Relaxed structures from a DFT study of SiHCl3 adsorbed on Rh(100)

They can include metastable forms and reference structures, such as a clean host or a free molecule. Learned potentials proposed many of the starting structures, and made any amorphous part.

A slab (Cl3HRh80Si), relaxed in rev-vdW-DF2 with the first 48 atoms held:
85
Lattice="10.7803 0 0 0 10.7803 0 0 0 25" pbc="T T F"
Rh 0 0 6
Rh 2.695 0 6
Rh 5.39 0 6
Rh 8.085 0 6
Rh 0 2.695 6
Rh 2.695 2.695 6
Rh 5.39 2.695 6
Rh 8.085 2.695 6
Rh 0 5.39 6
Rh 2.695 5.39 6
Rh 5.39 5.39 6
Rh 8.085 5.39 6
Rh 0 8.085 6
Rh 2.695 8.085 6
Rh 5.39 8.085 6
Rh 8.085 8.085 6
Rh 1.347 1.347 7.906
Rh 4.043 1.347 7.906
Rh 6.738 1.347 7.906
Rh 9.433 1.347 7.906
Rh 1.347 4.043 7.906
Rh 4.043 4.043 7.906
Rh 6.738 4.043 7.906
Rh 9.433 4.043 7.906
Rh 1.347 6.738 7.906
Rh 4.043 6.738 7.906
Rh 6.738 6.738 7.906
Rh 9.433 6.738 7.906
Rh 1.347 9.433 7.906
Rh 4.043 9.433 7.906
Rh 6.738 9.433 7.906
Rh 9.433 9.433 7.906
Rh 0 0 9.811
Rh 2.695 0 9.811
Rh 5.39 0 9.811
Rh 8.085 0 9.811
Rh 0 2.695 9.811
Rh 2.695 2.695 9.811
Rh 5.39 2.695 9.811
Rh 8.085 2.695 9.811
Rh 0 5.39 9.811
Rh 2.695 5.39 9.811
Rh 5.39 5.39 9.811
Rh 8.085 5.39 9.811
Rh 0 8.085 9.811
Rh 2.695 8.085 9.811
Rh 5.39 8.085 9.811
Rh 8.085 8.085 9.811
Rh 1.344 1.344 11.729
Rh 4.041 1.346 11.726
Rh 6.74 1.352 11.733
Rh 9.428 1.354 11.739
Rh 1.345 4.04 11.724
Rh 4.047 4.045 11.733
Rh 9.423 4.041 11.744
Rh 1.35 6.742 11.727
Rh 4.049 6.733 11.739
Rh 6.736 6.728 11.744
Rh 9.434 6.739 11.73
Rh 1.349 9.435 11.73
Rh 4.039 9.43 11.729
Rh 6.736 9.43 11.724
Rh 9.437 9.436 11.727
Rh 6.742 4.047 11.753
Rh 5.368 2.673 13.541
Rh 0.016 5.391 13.545
Rh 2.683 5.388 13.547
Rh 8.086 8.101 13.545
Rh 8.083 10.768 13.547
Rh 2.696 0.001 13.556
Rh 10.779 -0.001 13.557
Rh 0.013 2.696 13.555
Rh 2.691 2.696 13.55
Rh 8.094 2.681 13.615
Rh 5.377 5.399 13.616
Rh 8.099 5.404 13.59
Rh -0.001 8.085 13.554
Rh 2.695 8.084 13.557
Rh 5.391 8.099 13.555
Rh 5.391 10.776 13.55
Cl 7.667 2.595 16.262
Cl 5.276 4.998 16.254
Cl 8.523 5.837 16.34
Si 7.138 4.462 16.962
H 7.089 4.419 18.436

A slab (Cl3HRh80Si), relaxed in rev-vdW-DF2 with the first 48 atoms held:
85
Lattice="10.7803 0 0 0 10.7803 0 0 0 25" pbc="T T F"
Rh 0 0 6
Rh 2.695 0 6
Rh 5.39 0 6
Rh 8.085 0 6
Rh 0 2.695 6
Rh 2.695 2.695 6
Rh 5.39 2.695 6
Rh 8.085 2.695 6
Rh 0 5.39 6
Rh 2.695 5.39 6
Rh 5.39 5.39 6
Rh 8.085 5.39 6
Rh 0 8.085 6
Rh 2.695 8.085 6
Rh 5.39 8.085 6
Rh 8.085 8.085 6
Rh 1.347 1.347 7.906
Rh 4.043 1.347 7.906
Rh 6.738 1.347 7.906
Rh 9.433 1.347 7.906
Rh 1.347 4.043 7.906
Rh 4.043 4.043 7.906
Rh 6.738 4.043 7.906
Rh 9.433 4.043 7.906
Rh 1.347 6.738 7.906
Rh 4.043 6.738 7.906
Rh 6.738 6.738 7.906
Rh 9.433 6.738 7.906
Rh 1.347 9.433 7.906
Rh 4.043 9.433 7.906
Rh 6.738 9.433 7.906
Rh 9.433 9.433 7.906
Rh 0 0 9.811
Rh 2.695 0 9.811
Rh 5.39 0 9.811
Rh 8.085 0 9.811
Rh 0 2.695 9.811
Rh 2.695 2.695 9.811
Rh 5.39 2.695 9.811
Rh 8.085 2.695 9.811
Rh 0 5.39 9.811
Rh 2.695 5.39 9.811
Rh 5.39 5.39 9.811
Rh 8.085 5.39 9.811
Rh 0 8.085 9.811
Rh 2.695 8.085 9.811
Rh 5.39 8.085 9.811
Rh 8.085 8.085 9.811
Rh 6.742 1.345 11.722
Rh 1.345 1.352 11.736
Rh 4.037 1.352 11.728
Rh 9.441 1.353 11.731
Rh 4.033 4.039 11.743
Rh 6.733 4.041 11.724
Rh 9.442 4.035 11.74
Rh 4.048 6.742 11.721
Rh 6.736 6.741 11.725
Rh 9.429 6.741 11.724
Rh 1.346 9.422 11.724
Rh 4.046 9.434 11.719
Rh 6.742 9.433 11.723
Rh 9.434 9.432 11.725
Rh 1.359 4.046 11.768
Rh 1.359 6.726 11.753
Rh 5.407 2.688 13.549
Rh 5.41 5.393 13.542
Rh 2.704 8.109 13.547
Rh 5.391 8.09 13.549
Rh -0.001 10.763 13.543
Rh 2.701 10.762 13.541
Rh 8.084 0 13.552
Rh 2.754 2.651 13.61
Rh 8.061 2.687 13.551
Rh 10.724 2.661 13.616
Rh 8.063 5.396 13.563
Rh 8.079 8.095 13.552
Rh 10.778 8.101 13.555
Rh 5.394 10.779 13.551
Rh 2.718 5.406 13.68
Rh 10.759 5.408 13.667
H 9.393 5.485 14.727
Si 1.183 4.945 15.539
Cl 1.393 2.717 15.74
Cl 3.301 5.466 16.083
Cl 0.309 5.409 17.359

A slab (Cl3HRh80Si), relaxed in rev-vdW-DF2 with the first 48 atoms held:
85
Lattice="10.7803 0 0 0 10.7803 0 0 0 25" pbc="T T F"
Rh 0 0 6
Rh 2.695 0 6
Rh 5.39 0 6
Rh 8.085 0 6
Rh 0 2.695 6
Rh 2.695 2.695 6
Rh 5.39 2.695 6
Rh 8.085 2.695 6
Rh 0 5.39 6
Rh 2.695 5.39 6
Rh 5.39 5.39 6
Rh 8.085 5.39 6
Rh 0 8.085 6
Rh 2.695 8.085 6
Rh 5.39 8.085 6
Rh 8.085 8.085 6
Rh 1.347 1.347 7.906
Rh 4.043 1.347 7.906
Rh 6.738 1.347 7.906
Rh 9.433 1.347 7.906
Rh 1.347 4.043 7.906
Rh 4.043 4.043 7.906
Rh 6.738 4.043 7.906
Rh 9.433 4.043 7.906
Rh 1.347 6.738 7.906
Rh 4.043 6.738 7.906
Rh 6.738 6.738 7.906
Rh 9.433 6.738 7.906
Rh 1.347 9.433 7.906
Rh 4.043 9.433 7.906
Rh 6.738 9.433 7.906
Rh 9.433 9.433 7.906
Rh 0 0 9.811
Rh 2.695 0 9.811
Rh 5.39 0 9.811
Rh 8.085 0 9.811
Rh 0 2.695 9.811
Rh 2.695 2.695 9.811
Rh 5.39 2.695 9.811
Rh 8.085 2.695 9.811
Rh 0 5.39 9.811
Rh 2.695 5.39 9.811
Rh 5.39 5.39 9.811
Rh 8.085 5.39 9.811
Rh 0 8.085 9.811
Rh 2.695 8.085 9.811
Rh 5.39 8.085 9.811
Rh 8.085 8.085 9.811
Rh 1.349 1.346 11.726
Rh 4.046 1.344 11.729
Rh 6.743 1.354 11.739
Rh 9.431 1.352 11.733
Rh 1.343 4.045 11.733
Rh 4.045 4.04 11.724
Rh 6.748 4.041 11.744
Rh 1.341 6.733 11.739
Rh 4.04 6.742 11.727
Rh 6.737 6.738 11.73
Rh 9.435 6.728 11.744
Rh 1.351 9.429 11.729
Rh 4.041 9.434 11.73
Rh 6.734 9.436 11.727
Rh 9.435 9.43 11.724
Rh 9.428 4.047 11.753
Rh 0.022 2.673 13.541
Rh 2.708 5.388 13.547
Rh 5.374 5.391 13.545
Rh 8.085 8.101 13.545
Rh 8.087 10.768 13.547
Rh 2.695 0 13.556
Rh 5.391 -0.001 13.557
Rh 2.699 2.696 13.55
Rh 5.377 2.696 13.555
Rh 8.077 2.681 13.615
Rh 0.014 5.399 13.615
Rh 8.072 5.404 13.592
Rh 0 8.099 13.555
Rh 2.696 8.084 13.557
Rh 5.391 8.085 13.554
Rh -0.001 10.776 13.55
Cl 8.494 2.585 16.261
Cl 0.116 4.977 16.26
Cl 7.652 5.831 16.33
Si 9.029 4.45 16.96
H 9.07 4.41 18.436

A slab (Cl3HRh80Si), relaxed in rev-vdW-DF2 with the first 48 atoms held:
85
Lattice="10.7803 0 0 0 10.7803 0 0 0 25" pbc="T T F"
Rh 0 0 6
Rh 2.695 0 6
Rh 5.39 0 6
Rh 8.085 0 6
Rh 0 2.695 6
Rh 2.695 2.695 6
Rh 5.39 2.695 6
Rh 8.085 2.695 6
Rh 0 5.39 6
Rh 2.695 5.39 6
Rh 5.39 5.39 6
Rh 8.085 5.39 6
Rh 0 8.085 6
Rh 2.695 8.085 6
Rh 5.39 8.085 6
Rh 8.085 8.085 6
Rh 1.347 1.347 7.906
Rh 4.043 1.347 7.906
Rh 6.738 1.347 7.906
Rh 9.433 1.347 7.906
Rh 1.347 4.043 7.906
Rh 4.043 4.043 7.906
Rh 6.738 4.043 7.906
Rh 9.433 4.043 7.906
Rh 1.347 6.738 7.906
Rh 4.043 6.738 7.906
Rh 6.738 6.738 7.906
Rh 9.433 6.738 7.906
Rh 1.347 9.433 7.906
Rh 4.043 9.433 7.906
Rh 6.738 9.433 7.906
Rh 9.433 9.433 7.906
Rh 0 0 9.811
Rh 2.695 0 9.811
Rh 5.39 0 9.811
Rh 8.085 0 9.811
Rh 0 2.695 9.811
Rh 2.695 2.695 9.811
Rh 5.39 2.695 9.811
Rh 8.085 2.695 9.811
Rh 0 5.39 9.811
Rh 2.695 5.39 9.811
Rh 5.39 5.39 9.811
Rh 8.085 5.39 9.811
Rh 0 8.085 9.811
Rh 2.695 8.085 9.811
Rh 5.39 8.085 9.811
Rh 8.085 8.085 9.811
Rh 4.028 1.337 11.747
Rh 1.34 1.356 11.731
Rh 6.743 1.352 11.723
Rh 1.365 4.037 11.727
Rh 4.046 4.049 11.719
Rh 6.718 4.044 11.72
Rh 9.431 4.047 11.734
Rh 1.346 6.731 11.72
Rh 6.745 6.736 11.722
Rh 9.441 6.748 11.742
Rh 4.032 6.75 11.732
Rh 1.365 9.438 11.734
Rh 4.05 9.426 11.724
Rh 6.717 9.437 11.722
Rh 9.426 9.428 11.731
Rh 9.446 1.335 11.758
Rh 2.706 5.391 13.548
Rh 0.004 2.724 13.646
Rh 2.681 2.746 13.583
Rh 5.425 2.749 13.576
Rh 8.06 2.723 13.594
Rh 0.006 5.392 13.573
Rh 5.398 5.41 13.551
Rh 8.072 5.399 13.557
Rh 2.731 8.033 13.582
Rh 10.737 8.037 13.581
Rh 5.413 8.068 13.553
Rh 8.063 8.08 13.555
Rh 5.431 10.744 13.58
Rh 2.7 10.777 13.593
Rh 8.059 10.764 13.597
Rh 10.759 10.778 13.645
H 0.15 4.064 14.747
Si 9.395 1.37 15.005
Cl 4.121 1.415 15.182
Cl 1.327 9.293 15.194
Cl 9.404 1.329 17.069

A slab (Cl3HRh80Si), relaxed in rev-vdW-DF2 with the first 48 atoms held:
85
Lattice="10.7803 0 0 0 10.7803 0 0 0 25" pbc="T T F"
Rh 0 0 6
Rh 2.695 0 6
Rh 5.39 0 6
Rh 8.085 0 6
Rh 0 2.695 6
Rh 2.695 2.695 6
Rh 5.39 2.695 6
Rh 8.085 2.695 6
Rh 0 5.39 6
Rh 2.695 5.39 6
Rh 5.39 5.39 6
Rh 8.085 5.39 6
Rh 0 8.085 6
Rh 2.695 8.085 6
Rh 5.39 8.085 6
Rh 8.085 8.085 6
Rh 1.347 1.347 7.906
Rh 4.043 1.347 7.906
Rh 6.738 1.347 7.906
Rh 9.433 1.347 7.906
Rh 1.347 4.043 7.906
Rh 4.043 4.043 7.906
Rh 6.738 4.043 7.906
Rh 9.433 4.043 7.906
Rh 1.347 6.738 7.906
Rh 4.043 6.738 7.906
Rh 6.738 6.738 7.906
Rh 9.433 6.738 7.906
Rh 1.347 9.433 7.906
Rh 4.043 9.433 7.906
Rh 6.738 9.433 7.906
Rh 9.433 9.433 7.906
Rh 0 0 9.811
Rh 2.695 0 9.811
Rh 5.39 0 9.811
Rh 8.085 0 9.811
Rh 0 2.695 9.811
Rh 2.695 2.695 9.811
Rh 5.39 2.695 9.811
Rh 8.085 2.695 9.811
Rh 0 5.39 9.811
Rh 2.695 5.39 9.811
Rh 5.39 5.39 9.811
Rh 8.085 5.39 9.811
Rh 0 8.085 9.811
Rh 2.695 8.085 9.811
Rh 5.39 8.085 9.811
Rh 8.085 8.085 9.811
Rh 1.351 1.344 11.726
Rh 9.434 1.347 11.73
Rh 4.049 1.353 11.739
Rh 6.736 1.357 11.744
Rh 1.345 4.045 11.724
Rh 4.047 4.04 11.733
Rh 9.423 4.045 11.744
Rh 1.344 6.741 11.729
Rh 4.041 6.739 11.726
Rh 6.74 6.733 11.733
Rh 9.428 6.731 11.739
Rh 1.349 9.431 11.73
Rh 4.039 9.436 11.729
Rh 6.736 9.435 11.724
Rh 9.437 9.43 11.726
Rh 6.742 4.038 11.753
Rh 0.017 2.695 13.544
Rh 2.683 2.697 13.547
Rh 5.368 5.412 13.541
Rh 8.084 8.097 13.547
Rh 8.086 10.764 13.544
Rh 0 0 13.554
Rh 2.695 0.001 13.556
Rh 5.376 2.686 13.615
Rh 8.099 2.681 13.591
Rh 0.014 5.39 13.554
Rh 2.691 5.389 13.55
Rh 8.094 5.404 13.615
Rh -0.001 8.086 13.556
Rh 2.696 8.085 13.556
Rh 5.391 8.089 13.55
Rh 5.391 10.767 13.554
Cl 8.532 2.248 16.325
Cl 5.287 3.095 16.263
Cl 7.684 5.492 16.264
Si 7.154 3.625 16.961
H 7.117 3.661 18.436
